Simulation summary

compound, symmetry, case, theory, remark, result
NbSnTi₂, No. 123, "neutral Ti on the Sn site (Ti_Sn), 32-atom cell", rev-vdW-DF2, -, density of states within about 0.4 eV of the Fermi level 1.028 states/eV per atom
Heusler Ga₂LiRh, -, -, mBEEF, -, density of states within about 0.4 eV of the Fermi level 0.368 states/eV per atom
Al₃Au₂Y₃, No. 157, -, DFT-PBEsol, -, density of states within about 0.4 eV of the Fermi level 0.627 states/eV per atom
Al₇Au₂Sr₃, No. 12, "In dopant on an Al site (In_Al) (7-fold site), 1 in 21", DFT-HSE06, -, density of states within about 0.4 eV of the Fermi level 0.351 states/eV per atom
AgCu₄Ti₃, No. 25, "neutral Cu monovacancy (V_Cu) (next to 4 Cu and 8 Ti), 32-atom cell", rev-vdW-DF2, -, density of states within about 0.4 eV of the Fermi level 0.860 states/eV per atom
Sc4Pd2AgIn, R-3m, "neutral Sc vacancy (8-fold site), 32-atom cell", DFT-PBEsol, -, density of states within about 0.4 eV of the Fermi level 0.792 states/eV per atom
AlO₉Sr₃Ti₂, No. 164, -, DFT-PBEsol, -, density of states within about 0.4 eV of the Fermi level 0.377 states/eV per atom
Ba₂CuO₄, No. 139, -, DFT-HSE06, "doubtful: the average over energy may be far from the value at the Fermi level itself, and can even change the other way", density of states within about 0.4 eV of the Fermi level 0.152 states/eV per atom
MgZr₃, No. 69, -, DFT-PBEsol, -, density of states within about 0.4 eV of the Fermi level 0.960 states/eV per atom; shear modulus (Hill average) 44.99 GPa; Young's modulus (Hill average) 114.9 GPa; Poisson's ratio (Hill average) 0.277; longitudinal speed of sound in a polycrystal 5.045 km/s; transverse speed of sound in a polycrystal 2.800 km/s
WNi2, P6/mmm, "neutral W-on-Ni antisite, 36-atom cell", DFT-PBEsol, doubtful, density of states within about 0.4 eV of the Fermi level 0.827 states/eV per atom
Al₂Cu₃Ni, No. 156, -, MGGAC, -, density of states within about 0.4 eV of the Fermi level 0.477 states/eV per atom
CoGe₂Hf, No. 129, -, rev-vdW-DF2, -, density of states within about 0.4 eV of the Fermi level 0.536 states/eV per atom